{"compound": "LuGa3O6", "space_group": "Cm, #8", "system": "+1.2% (010) biaxial strain", "method": "PBE+D3(BJ)", "orientationally averaged effective hole mass (harmonic average) [m₀]": 0.973}
{"compound": "Zr3HfO8", "space_group": "P-4m2, #115", "system": "+2% (001) biaxial strain", "method": "PBEsol", "remark": "doubtful", "orientationally averaged effective hole mass (harmonic average) [m₀]": 1.367}
{"compound": "W4S3Se5", "space_group": "P3m1", "system": "+2% biaxial strain in the (0001) plane, other dimensions held", "method": "GFN1-xTB (tight binding)", "orientationally averaged effective hole mass (harmonic average) [m₀]": 0.680, "energy relative to the unstrained structure [meV/atom]": 9.529, "mean in-plane stress (negative in compression) [GPa]": 4.068}
{"compound": "CdZn3S2Se2", "space_group": "Cmm2, #35", "system": "ε_biax = +2.4% in the (100) plane, all other strains zero", "method": "PBEsol+D3", "orientationally averaged effective hole mass (harmonic average) [m₀]": 0.287, "energy relative to the unstrained structure [meV/atom]": 12.93, "mean in-plane stress (negative in compression) [GPa]": 3.668}
{"compound": "Pb3HfZr2S9", "space_group": "Cmmm, #65", "method": "r2SCAN", "remark": "doubtful", "orientationally averaged effective hole mass (harmonic average) [m₀]": 0.801}
{"compound": "GaAl3N4", "space_group": "P-4m2", "system": "-2.4% biaxial strain in the (110) plane", "method": "r2SCAN", "remark": "doubtful", "orientationally averaged effective hole mass (harmonic average) [m₀]": 0.686}
{"compound": "tantalum pentoxide", "space_group": "Pmm2, #25", "system": "-0.5% [001] uniaxial strain", "method": "vdW-DF-C09", "orientationally averaged effective hole mass (harmonic average) [m₀]": 1.745}
{"compound": "Ge2SiN4", "space_group": "I-42d", "system": "+2% biaxial strain in the (001) plane", "method": "PBEsol", "remark": "doubtful", "orientationally averaged effective hole mass (harmonic average) [m₀]": 1.469}
{"compound": "GaAl3B2P6", "space_group": "Cm, #8", "system": "-4.5% (100) biaxial strain", "method": "PBE", "orientationally averaged effective hole mass (harmonic average) [m₀]": 0.391, "energy relative to the unstrained structure [meV/atom]": 45.09, "mean in-plane stress (negative in compression) [GPa]": -9.614}
{"compound": "In2GaAl2As5", "space_group": "Imm2, #44", "method": "PBEsol", "orientationally averaged effective hole mass (harmonic average) [m₀]": 0.096}
{"compound": "Mg3ZnO4", "space_group": "Pm-3m, #221", "system": "applied [001]–[110] shear of +2.25%", "method": "PBEsol", "remark": "doubtful", "orientationally averaged effective hole mass (harmonic average) [m₀]": 0.941}
{"compound": "TaNbSb2O10", "space_group": "Pm, #6", "system": "ε_biax = +1.5% in the (100) plane, all other strains zero", "method": "PBEsol", "orientationally averaged effective hole mass (harmonic average) [m₀]": 2.013, "energy relative to the unstrained structure [meV/atom]": 8.705, "mean in-plane stress (negative in compression) [GPa]": 7.030}
{"compound": "YIn3N4", "space_group": "C2/m, #12", "method": "PBEsol", "remark": "doubtful: the gap is so narrow that the bands may be inverted", "orientationally averaged effective hole mass (harmonic average) [m₀]": 0.512}
{"compound": "In2GaAlO6", "space_group": "R3, #146", "method": "PBE", "orientationally averaged effective hole mass (harmonic average) [m₀]": 1.957}
{"compound": "CdHg5Te6", "space_group": "C2", "system": "+1% biaxial strain in the (001) plane", "method": "GLLB-SC", "orientationally averaged effective hole mass (harmonic average) [m₀]": 0.658}
{"compound": "Ga2Al2GeO8", "space_group": "Cm", "method": "PBE", "orientationally averaged effective hole mass (harmonic average) [m₀]": 3.056}
{"compound": "In2GeSnO7", "space_group": "Cm", "method": "LDA", "remark": "doubtful", "orientationally averaged effective hole mass (harmonic average) [m₀]": 4.059}
{"compound": "LiLa4AuO8", "space_group": "Cmmm, #65", "system": "+3% [001] uniaxial strain", "method": "PBE", "orientationally averaged effective hole mass (harmonic average) [m₀]": 4.017}
{"compound": "Sc2Ge2Se5", "space_group": "P-3m1, #164", "method": "rev-vdW-DF2", "orientationally averaged effective hole mass (harmonic average) [m₀]": 0.732}
{"compound": "bismuth oxybromide", "space_group": "Pnma, #62", "method": "r2SCAN+D3(BJ)", "orientationally averaged effective hole mass (harmonic average) [m₀]": 1.052}
{"compound": "cubic strontium zirconate", "system": "under an applied pressure of 5 GPa", "method": "PBEsol", "remark": "doubtful", "orientationally averaged effective hole mass (harmonic average) [m₀]": 1.191}
{"compound": "Ba2LaNbS6", "space_group": "C2/m", "system": "+1.6% biaxial strain in the (001) plane, other dimensions held", "method": "PBE", "orientationally averaged effective hole mass (harmonic average) [m₀]": 1.372, "energy relative to the unstrained structure [meV/atom]": 4.843, "mean in-plane stress (negative in compression) [GPa]": 1.833}
{"compound": "NaLiNb2O6", "space_group": "R3", "system": "-1% biaxial strain in the (0001) plane", "method": "PBE", "orientationally averaged effective hole mass (harmonic average) [m₀]": 2.417}
{"compound": "GeC2O6", "space_group": "C222, #21", "method": "PBE+U", "remark": "doubtful", "orientationally averaged effective hole mass (harmonic average) [m₀]": 2.198}
{"compound": "Ge3Hf3N8", "space_group": "P-6, #174", "method": "r2SCAN", "remark": "doubtful", "orientationally averaged effective hole mass (harmonic average) [m₀]": 1.373}
{"compound": "MgCdZn2O4", "space_group": "P3m1, #156", "system": "-0.75% (0001) biaxial strain", "method": "PBEsol", "orientationally averaged effective hole mass (harmonic average) [m₀]": 0.467, "energy relative to the unstrained structure [meV/atom]": 0.873, "mean in-plane stress (negative in compression) [GPa]": -1.291}
{"compound": "Bi4O4Cl3Br", "space_group": "Amm2, #38", "system": "-1.5% (001) biaxial strain", "method": "PBE+D3(BJ)", "remark": "doubtful", "orientationally averaged effective hole mass (harmonic average) [m₀]": 1.045}
{"compound": "defect chalcopyrite CdIn2Te4", "space_group": "I-4", "system": "+0.8% uniaxial strain along [001]", "method": "PBE", "orientationally averaged effective hole mass (harmonic average) [m₀]": 0.194}
{"compound": "Ga3P2N", "space_group": "Cmc21, #36", "system": "+2.4% [001] uniaxial strain", "method": "vdW-DF-cx", "orientationally averaged effective hole mass (harmonic average) [m₀]": 0.270, "energy relative to the unstrained structure [meV/atom]": 6.095, "stress along the uniaxial loading direction (positive for tension) [GPa]": 4.685}
{"compound": "HZO", "space_group": "Pmmn, #59", "system": "+1% [100] uniaxial strain", "method": "LDA", "remark": "doubtful", "orientationally averaged effective hole mass (harmonic average) [m₀]": 1.661}
{"compound": "Ge2SnSiO8", "space_group": "Immm, #71", "system": "-0.8% (010) biaxial strain", "method": "PBEsol", "orientationally averaged effective hole mass (harmonic average) [m₀]": 1.305, "energy relative to the unstrained structure [meV/atom]": 2.658, "mean in-plane stress (negative in compression) [GPa]": -5.054}
{"compound": "RbAgO", "space_group": "I4/mmm, #139", "system": "-0.5% (100) biaxial strain", "method": "WC", "orientationally averaged effective hole mass (harmonic average) [m₀]": 3.590, "energy relative to the unstrained structure [meV/atom]": 0.203, "mean in-plane stress (negative in compression) [GPa]": -0.272}